Formula  Space group  Case  Theory  Remark  Result
W  Im-3m  jump of one solute Re atom into a neighboring W vacancy, 2.74 Å jump with fractional vector 0.5, 0.5, 0.5  r2SCAN + a wind-force scattering model  this method missed its lab check; the calculated sign isn't robust; its sign is often wrong in transition metals  electron-wind parameter K = ρZ_wind for I ∥ jump vector, counted negative when the wind drives the atom along the electron flow -39 μΩ·cm
gas-phase dissociative ionization e⁻ + Hf(OMe)3(SMe) → Hf(OMe)2(SMe) + OCH3⁺ (rearranged) + 2 e⁻  -  -  PBE0-D3(BJ)//ωB97X-D3(BJ)  not checked against measurements  thermodynamic threshold energy at 0 K 12.35 eV
CCCC* dissociation to CCC* + C* over the Si-terminated C54-TiSi2(111) slab  -  -  optB88-vdW//rev-vdW-DF2  not checked against measurements; the surface itself rearranges  reaction energy at infinite separation of the adsorbed species -0.46 eV
a-InGaZnO (In:Ga:Zn = 5:1:6)  -  O atom (neighbours Zn at 1.94 Å (which has 4 O), Zn at 2.01 Å (5 O), Zn at 2.04 Å (4 O), In at 2.05 Å (4 O)), sample 4, generated by quenching, no defect introduced, smeared by 1 eV, energy axis anchored to the peak position measured for ZnO  r2SCAN with a full core hole  such values missed their lab check; a learned potential made the glass  O K-edge absorption threshold (taken at a cross-section of 0.25 Mb) 531.72 eV; centre of gravity of the oxygen K-edge X-ray absorption spectrum over 528–548 eV 538.69 eV; O K-edge XANES peak energy (peak 1 of 3) 535.4 eV; energy of the 2nd of 3 peaks in the O K-edge XANES 540.4 eV; O K-edge photoabsorption peak location (no. 3 of 3) 547.1 eV
the reaction SiHF3* → SiHF2* + F* on Si-terminated IrSi(011) (axes b < a < c)  -  -  harmonic transition-state theory on r2SCAN+rVV10//rev-vdW-DF2  the same calculation in rev-vdW-DF2 missed its lab check on barriers; the path may rise further; only an estimate, as no saddle converged; further bonds break past the saddle  log10 of the forward rate constant in s⁻¹ at 200 °C 11.4; log10 of the forward rate constant in s⁻¹ at 300 °C 11.4; log10 of the forward rate constant in s⁻¹ at 400 °C 11.5; log10 of the site-normalized backward rate constant in s⁻¹ at unit coverages, 300 °C -2.9; log₁₀ of the surface reaction probability per collision from the gas phase at 300 °C -1.2
H-passivated Si(001)-(2×1) with one C atom immediately below the reaction site  -  reaction PH3(g) + H* → PH2* + H2(g) (exchange with a surface group; the two bonds swap partners) at a surface Si atom, in-plane supercell area 2.36 nm²  transition-state theory on RPBE//r2SCAN+rVV10  not checked against measurements  log10 of the gas-surface reaction rate in s⁻¹ per free site at a reactant gas pressure of 1 Torr and 400 °C -14.4; log10 of the gas-surface reaction rate in s⁻¹ per free site at a reactant gas pressure of 1 Torr and 600 °C -10.4; log10 of the gas-surface reaction rate in s⁻¹ per free site at a reactant gas pressure of 1 Torr and 800 °C -7.8; log10 of the gas-surface reaction rate in s⁻¹ per free site at a reactant gas pressure of 1 Torr and 1000 °C -6.0
cubic aluminum phosphide  -  W_Al defect, charge state +1, 2 unpaired electrons, free-carrier scattering neglected, defect concentration 1 × 10²⁰ cm⁻³, T = 300 K, RTA  PBEsol (partly with r2SCAN force constants) + T-matrix and Boltzmann transport  the same calculation in r2SCAN missed its lab check on dopants that give free carriers; the defect's scattering is probably a little low; leaves out scattering by the defect's spin or reorientation  frequency below which phonons carry 50% of the heat 3.4 THz; phonon MFP at 50% thermal conductivity accumulation 63 nm
wurtzite aluminum nitride  P6_3mc, hexagonal  N_i defect, charge +2, spin 1/2, about C1 symmetry, nucleus: N with 4 Al at 1.82 to 1.91 Å, 2.84 Å from the atom with the most spin  PBEsol on HSE06 geometries  the sign means little, as η is near 1  e²Qq/h (¹⁴N) 0.32 MHz
monoclinic gallium oxide  -  Be_Ga-C_O, +3 charge state, on 6-fold gallium and 4-fold oxygen sites, symmetry slightly lowered from Cs to C1  r²SCAN  -  ⟨d(C–O)⟩ over 2 O neighbors of the defect C 1.287 Å; smallest bond length r(Be–O) at the defect centre 1.560 Å; net spin magnetic moment 0 Bohr magnetons
hexagonal cadmium selenide (CdSe)  P6_3mc, hexagonal  slip by 1/3[-12-10] on (10-10), glide plane in the 2.51 Å interlayer gap  LDA on r2SCAN geometries  not checked against measurements  unstable stacking energy, atoms relaxed laterally as well as along the fault normal 507 mJ/m²
a-InGaZnO (In:Ga:Zn = 4:1:1)  -  O atom (bonded to 3 In and 1 Zn; 3.29 Å from the defect) at an O vacancy (charge +2; the missing O was bonded to 3 In and 1 Zn; nearest metals In at 2.4 Å, In at 2.6 Å, Zn at 2.6 Å, In at 2.7 Å and In at 3.3 Å)  r²SCAN  such values missed their lab check; a learned potential made the glass  ¹⁷O NMR quadrupolar coupling parameter C_Q 2.67 MHz; quadrupolar asymmetry 0.67
amorphous InGaZnO4 cooled from the melt at 270 K/ps  -  O atom (bonded to 2 In and 1 Ga; 3.44 Å from the defect) at an O vacancy (charge 0; the missing O was bonded to 2 In and 1 Ga; nearest metals In at 1.7 Å, In at 2.1 Å, Ga at 2.4 Å, Ga at 3.1 Å and Ga at 3.4 Å)  LAK on r2SCAN geometries  such values missed their lab check; a learned potential made the glass; the structure isn't a minimum in HSE06  ¹⁷O NMR quadrupolar coupling parameter C_Q 5.30 MHz